Zn2Ga6Sn (C2/m) / r²SCAN / states at the Fermi level per eV per atom of its element (Zn 3d) 0.011 / states at the Fermi level per eV per atom of its element (Ga 4s) 0.081 / states at the Fermi level per eV per atom of its element (Ga 4p) 0.29 / states at the Fermi level per eV per atom of its element (Sn 5s) 0.066 / states at the Fermi level per eV per atom of its element (Sn 5p) 0.43
Ag4Au5Al (P4/mmm) / r²SCAN / interband ε2 (0.5 eV) 95 / interband ε2 (0.75 eV) 53 / interband ε2 (1 eV) 25 / interband ε2 (1.25 eV) 14 / interband ε2 (1.5 eV) 13 / interband ε2 (2 eV) 8.1
β-Ag2CO3 / r²SCAN / formation energy -0.8 eV per atom; vs lab value: Ag2CO3 (P21/m): formation enthalpy = -506.14 kJ/mol (298 K)
Rh2WIn (P4/mmm) / r²SCAN / quadrupole coupling size (In) 87.1 MHz / highest NQR line (In) 14.5 MHz
Sc2CuAg (Fm-3m) / r²SCAN / wavelength (dip in reflectance) 510 nm / reflectance (dip in reflectance) 29 %
Ca3PdSi3 (C2/m) / r²SCAN / mean Bader charge (Ca) 1.35 e / mean Bader charge (Pd) -1.00 e / mean Bader charge (Si) -1.02 e
MnV4Se8 (F-43m) / r²SCAN / formation energy -0.9 eV per atom
CuScSe2 (P3m1) / r²SCAN / shear modulus 32.1 GPa / Young's modulus 84.4 GPa / Poisson ratio 0.32 / density 5.29 g/cm³ / hydrostatic bulk modulus 76.1 GPa / universal anisotropy index 0.39; vs lab value: CuScSe2 (trigonal, P-3): density = 5.39 g/cm³ (X-ray)
FeV(PO4)2F2 (P-1) / HSE06 / computed band gap 2.4 eV
Sr2Pt3ZnSi4 (P-4m2) / r²SCAN / plasma frequency 4.96 eV / rms Fermi velocity 6.87 ×10⁵ m/s / resistivity times mean free path 14.2 ×10⁻¹⁶ Ω m² / lowest plasma frequency 3.40 eV / highest plasma frequency 5.58 eV / resistivity times mean free path along best axis 11.5 ×10⁻¹⁶ Ω m²
C2H10N2O6P2Zn2 (P21/c) / r2SCAN+rVV10 / electron density of states mass 2.4 m_e / effective density of conduction states at 300 K 9.5e+19 per cm³ / distance to the next conduction band 0.20 eV / hole mass 4.4 m_e / hole density of states mass 4.3 m_e / effective density of valence states at 300 K 2.2e+20 per cm³
AcNiSbH (P3m1) / r²SCAN / electrons per atom (filled shells, Ac 6d) 2.2 / electrons per atom (filled shells, Ac 5f) 0.5 / band centre from the Fermi level (filled shells, Ac 5f) -2.86 eV / electrons per atom (filled shells, Ni 3d) 8.9 / band centre from the Fermi level (filled shells, Ni 3d) -1.62 eV / electrons per atom (filled shells, Sb 5s) 1.4
MgAg12In3 (P4/mmm) / r²SCAN / reflectance (450 nm) 63 % / reflectance (550 nm) 79 % / reflectance (633 nm) 87 % / reflectance (650 nm) 88 %
V4O3F9 (P1) / r2SCAN+U shifted to the HSE06 gap / refractive index at 589 nm (at 46° from b) 1.73 / refractive index at 589 nm (at 20° from a) 2.13 / refractive index at 589 nm (at 42° from c) 2.36
Y2MgGa (P4/mmm) / r²SCAN / shear modulus 33.4 GPa / Young's modulus 83.4 GPa / Poisson ratio 0.25 / density 4.53 g/cm³ / hydrostatic bulk modulus 55.2 GPa / universal anisotropy index 1.9
NiP (Cmc21) / r²SCAN / permittivity at 633 nm (ε1) 0.57 / permittivity at 633 nm (ε2) 21
Ni9IrGa2 (P4/mmm) / r²SCAN / states at the Fermi level 0.91 per eV per atom
Co3(BO3)2 (P21212) / HSE06 / computed least direct gap 4.35 eV
Ba2Ag3ZnBi4 (P-4m2) / r2SCAN+rVV10 / volume 29 Å³ per atom
La2PtTe (P63/mmc) / r2SCAN+rVV10 / interband ε2 (0.5 eV) 73 / interband ε2 (0.75 eV) 24 / interband ε2 (1 eV) 12 / interband ε2 (1.25 eV) 13 / interband ε2 (1.5 eV) 10 / interband ε2 (2 eV) 7.3
Sc3ZrSn2 (P-4m2) / r²SCAN / log moment slope with log volume 1.14 / hydrostatic bulk modulus 76.6 GPa
YPd4Au3O12 (Im-3) / r²SCAN / states at the Fermi level 0.43 per eV per atom
KMnSb (P4/nmm) / r2SCAN+rVV10 / hole mass (in the ab plane) 0.51 m_e
MnCrF5 (C2/c) / r2SCAN+U / bulk over shear modulus 2.39 / longitudinal sound speed 6.06 km/s / transverse sound speed 3.14 km/s / mean sound speed 3.52 km/s / Debye temperature 446 K / minimum lattice thermal conductivity 1.2 W/(m K)
cubic KMgCl3 / r²SCAN / r2SCAN gap without the coupling 5.28 eV
Zr5Zn2Sb (I4/mcm) / r²SCAN / states at the Fermi level per eV per atom of its element (Zr 4d) 0.92 / states at the Fermi level per eV per atom of its element (Zn 3d) 0.017 / states at the Fermi level per eV per atom of its element (Sb 5s) 0.015 / states at the Fermi level per eV per atom of its element (Sb 5p) 0.079
Pd5Pt6Sb (Immm) / r²SCAN / mean Bader charge (Pd) 0.08 e / mean Bader charge (Pt) -0.24 e / mean Bader charge (Sb) 1.02 e
MgPdF4 (Cmmm) / r²SCAN / computed least direct gap slope with log volume -1.90 eV / log moment slope with log volume 0.02 / hydrostatic bulk modulus 95.5 GPa
double perovskite LiSr2ReO6 (I4/m) / r²SCAN / field gradient Vzz (Li) 0.016 ×10²¹ V/m² / field gradient's asymmetry (Li) 0.00 / quadrupole coupling size (Li) 0.016 MHz / highest NQR line (Li) 0.008 MHz / field gradient Vzz (Sr) -4.14 ×10²¹ V/m² / field gradient's asymmetry (Sr) 0.00
La8MgZn2 (C2/m) / r²SCAN / colour CIELAB (L*) 87 / colour CIELAB (a*) -1 / colour CIELAB (b*) 2 / colour CIELAB (C*) 2
Ag2MgInS4 (I-4) / r²SCAN / elastic constant (C11) 67.8 GPa / elastic constant (C12) 57.6 GPa / elastic constant (C13) 56.1 GPa / elastic constant (C33) 61.2 GPa / elastic constant (C44) 17.3 GPa / elastic constant (C66) 20.2 GPa
CaAu12 (I4/mmm) / r²SCAN / interband ε2 (0.5 eV) 105 / interband ε2 (0.75 eV) 47 / interband ε2 (1 eV) 31 / interband ε2 (1.25 eV) 25 / interband ε2 (1.5 eV) 17 / interband ε2 (2 eV) 8.1